Simulation summary

We ran PET-OMat-S (machine-learned potential) on rhombohedral Co2PtAl4 in No. 166 (R-3m chemical order, 50% hetero-pairs) and found that its formation energy is -0.69 eV/atom.
We ran DFT-LDA on kesterite copper zinc silicon sulfide in No. 82 (remark: doubtful: it includes the strain energy of another functional's geometry) and found that its formation energy is -0.67 eV/atom.
We ran HSE06 hybrid DFT on Sc5BiTe4 in Immm and found that its formation energy is -1.17 eV/atom.
When tetragonal CeCu2Si2 in No. 139 is calculated with HSE06 hybrid DFT (remark: doubtful: the cells may be in different spin or electronic states, so their differences needn't come from the stated change), the formation energy is -0.62 eV/atom.
We ran r²SCAN+rVV10 on monoclinic SnPtSe4 in No. 12 and found that its formation energy is -0.47 eV/atom.
When orthorhombic NbVTi2O8 in No. 21 is calculated with r2SCAN meta-GGA, the formation energy is -3.08 eV/atom.
When tetragonal MgTaRh2 in No. 123 is calculated with SevenNet-0 (machine-learned potential) (remark: doubtful: it relaxed to a cell whose proportions differ from the given one's by over 8%), the formation energy is -0.68 eV/atom.
We ran TPSS on cubic NaCaPbNbO6 in No. 216 and found that its formation energy is -1.97 eV/atom.
We ran r²SCAN+SOC on trigonal NbVInC in No. 164 and found that its formation energy is -0.50 eV/atom.
When tetragonal CaCrIrGe2 in No. 119 is calculated with HSE06 hybrid DFT (remark: doubtful: it includes the strain energy of another functional's geometry), the formation energy is -0.54 eV/atom.
We ran PET-OMat-S (machine-learned potential) on tetragonal Ir8Cu in No. 139 and found that its formation energy is 0.07 eV/atom.
We ran SevenNet-0 (machine-learned potential) on orthorhombic Nb3Cu in No. 65 and found that its formation energy is 0.08 eV/atom.
We ran mBEEF on cubic MoAu3Te4 in No. 215 and found that its formation energy is -0.19 eV/atom.
When orthorhombic BaCu2TiS4 in No. 23 is calculated with SCAN (remark: doubtful: it includes the strain energy of another functional's geometry), the formation energy is -1.29 eV/atom.
We ran PET-OMAD-S (machine-learned potential) on tetragonal Ti2VPtN in No. 123 and found that its formation energy is -1.18 eV/atom.
We ran r2SCAN meta-GGA on rhombohedral MgZnPbTiO6 in No. 146 and found that its formation energy is -2.23 eV/atom.